Computed values

formula & case & functional & remark & ΔRA relative to the clean boundary [fΩ m²] & RA [fΩ m²] & average probability of electron reflection [%] & Landauer conductance per unit cross-sectional area [×10¹⁵ S/m²] \\
\hline
Si at the Σ9 symmetric tilt GB in bcc W with boundary plane (221) and tilt axis [1-10] & substitutional at W site, 1.11 solute atoms/nm² & LAK + Landauer transport & the same calculation in r2SCAN missed its lab check on pure metals' clean boundaries; may not be converged & 0.15 & 2.33 & 62.8 & 0.2696 \\
Ru at the Σ11 [1-10] symmetric tilt grain boundary with (332) boundary plane in fcc Cu & substitutional at Cu site, 0.83 solute atoms/nm² & LAK + Landauer transport & the same calculation in r2SCAN missed its lab check on pure metals' clean boundaries; may not be converged & 0.105 & 0.292 & 24.6 & 0.8445 \\